First-principles data

Calculations on a neutral rubidium vacancy (VRb) in tetragonal rubidium copper trichloride in I4/mmm (40-atom cell) with HSE12s (remark: doubtful) yield a max. atomic spin moment ms of 0.759 μB.

With SevenNet-0 (machine-learned potential), we obtain for a neutral oxygen vacancy (VO) (4-fold site) in tetragonal Ba₂EuNbO₆ in I4/m (30-atom cell, from the pure elements) a formation enthalpy of 2.4 eV.

With WC, we obtain for Ge substituting for Al in LiAlSi2O6 in C222 (1 in 4) (remark: doubtful: it includes the strain energy of another functional's geometry) a ΔE_sub of 5.8 eV.

With r2SCAN, we obtain for tetragonal Sc₂Zn in I4/mmm a DOS within ~0.2 eV of EF of 1.233 states/eV per atom and a mean Fermi velocity ⟨vF⟩ of 2.041 10⁵ m/s.

With r2SCAN, we obtain for the (110) surface plane of tetragonal NiFe in I4₁/amd (9.9 Å film) a DOS within ~0.2 eV of EF of 0.769 states/eV per atom, a spin polarisation near the Fermi level of -63.99 % and a max. atomic spin moment ms of 3.266 μB.

Calculations on a substitutional copper impurity at the palladium site (CuPd) in tetragonal Ir₂PdZn₄ in I4/mmm (1 in 4) with PBEsol yield a DOS within ~0.4 eV of EF of 0.272 states/eV per atom.

With PBEsol, we obtain for the neutral antimony self-interstitial (Sbᵢ) in monoclinic Au₃Sb₂ in P2₁/c (30-atom cell) (remark: doubtful: the cell, or its vacuum, may be too small for this result) a maximum host-atom displacement of 2.412 Å.

Calculations on the (112̄0) surface plane of rhombohedral InAl₂B₂As₅ in R3m (5.7 Å film) with PBEsol yield an electron affinity of 4.3 eV.

Calculations on a substitutional titanium impurity at the manganese site (Ti_{Mn}) in cubic VMoMn₄ in F4̄3m (1 in 16) with LDA (remark: doubtful: it includes the strain energy of another functional's geometry) yield a ΔE_sub of 0.5 eV.

Calculations on tetragonal ZrPdIn₅ in P4/mmm with r2SCAN yield a DOS within ~0.4 eV of EF of 0.441 states/eV per atom.

Calculations on the (100) surface plane of orthorhombic cadmium(II) selenide in Pmmn (4.3 Å film) with HISS (remark: doubtful: it includes the strain energy of another functional's geometry) yield a surface energy γ of 0.3 J m⁻².

Calculations on rhombohedral SrCa₂Ni₉ in R3̄m with r2SCAN yield a DOS within ~0.4 eV of EF of 0.877 states/eV per atom, a spin polarisation near the Fermi level of -49.54 %, a max. atomic spin moment ms of 0.447 μB and a mixing enthalpy with respect to R3̄m CaNi₃ and R3̄m SrNi₃ of -1.736 meV per atom.

With r2SCAN, we obtain for a neutral Sc-on-Mg antisite in MgScNi4 in F-43m (24-atom cell) an average outward displacement of the defect's nearest neighbors of 0.009 Å and a maximum host-atom displacement of 0.054 Å.

Calculations on a (100) film of LaAuGaAl2 (about 9 Å thick ({100} on the underlying tetragonal axes), with Sn for the outermost Al) with HSE06 yield a DOS within ~0.2 eV of EF of 0.318 states/eV per atom.

With r2SCAN, we obtain for the (101) surface plane of tetragonal V₆Ga₂C in I4/mmm (13.2 Å film) a DOS within ~0.2 eV of EF of 0.746 states/eV per atom.

With r2SCAN, we obtain for a neutral zinc vacancy (VZn) in hexagonal Sc₃Cu₂Zn₃ in P6̄2m (24-atom cell) an average outward displacement of the defect's nearest neighbors of 0.013 Å and a maximum host-atom displacement of 0.249 Å.

Calculations on a neutral sulfur vacancy (VS) (site 1 of 4) in orthorhombic Ti₂TaMoS₈ in Imm2 (24-atom cell) with HSE06+D3(BJ) yield a DOS within ~0.4 eV of EF of 0.287 states/eV per atom.

Calculations on the (010) surface of Hf2N2O in P21/m (6.8 Å film) with r2SCAN+rVV10 yield a surface energy γ of 2.0 J m⁻².

With r2SCAN, we obtain for Br substituting for As in chalcopyrite ZnSiAs2 (1 in 16) a ΔE_sub of 1.7 eV.

Calculations on a film with its surfaces parallel to the (001) planes of Mg₂ZnO₃ (about 13 Å thick ({100} on the underlying cubic axes)) with r2SCAN yield an ionization energy of 5.1 eV.

With PBEsol, we obtain for rhombohedral CaGa₂P₂O₇ in R32 a computed energy band gap of 3.5 eV.

Calculations on the (001) surface of Ni3In4 in C2/m (14.7 Å film) with PBEsol yield a surface energy γ of 1.1 J m⁻².

Calculations on a substitutional boron impurity at the nitrogen site (BN) in monoclinic TaMoN in Cm (1 in 12) with HSE06 yield a DOS within ~0.4 eV of EF of 0.452 states/eV per atom.

Calculations on the neutral gold self-interstitial (Auᵢ) in tetragonal Sr₂Pd₃AuGa₄ in P4̄m2 (30-atom cell) with MVS yield a DOS within ~0.4 eV of EF of 0.450 states/eV per atom.

With r2SCAN, we obtain for a neutral titanium vacancy (VTi) in triclinic Ti₂Pd₅ in P1̄ (28-atom cell, Pd-rich) a formation enthalpy of 0.7 eV.

Calculations on a substitutional antimony impurity at the selenium site (SbSe) (site 1 of 3) in monoclinic PdSe₆Cl₂ in P2₁/c (1 in 24) with HSE06 yield a computed maximum gap around the Fermi energy of 1.268 eV, a computed energy of the lowest unoccupied state relative to the highest occupied state of 1.268 eV, a net spin magnetization integrated over the cell of 1 μB and a max. atomic spin moment ms of 0.542 μB.

With HSE06, we obtain for the (112̄0) surface plane of rhombohedral CaIrGaAl in R3m (12.8 Å film) an E_vac − EF of 4.1 eV.

With r2SCAN, we obtain for orthorhombic Cs₄Pb₂Cl₄I₃Br in Amm2 an atomic volume of 44 A^3/atom.

Calculations on the (100) surface plane of tetragonal HfNbSn in I4/mmm (8.0 Å film) with r2SCAN yield an average nearest-neighbour interatomic distance of 2.871 Å, a separation of the film's two opposite outermost atomic planes of 6.951 Å and a minimum interatomic distance of 2.740 Å.

Calculations on tetragonal Nb₅Ru₃ in P4/mmm with r2SCAN+SOC (remark: doubtful: it includes the strain energy of another functional's geometry) yield a ΔHf of -0.2 eV atom⁻¹.

Calculations on the (010) surface of TiTaAl4 in Cmcm (18.2 Å film) with SCAN+rVV10 yield a DOS within ~0.2 eV of EF of 0.442 states/eV per atom.

Calculations on a neutral carbon vacancy (VC) (site 3 of 3) in monoclinic Ge₇Si₂C₃ in Cm (36-atom cell) with r2SCAN yield a DOS within ~0.4 eV of EF of 0.119 states/eV per atom.